At the vdW-DF level, the CuScGe(101̄0) surface (P6̄2m, No. 189) (d_slab = 5.6 Å) shows a WF of 2.94 eV.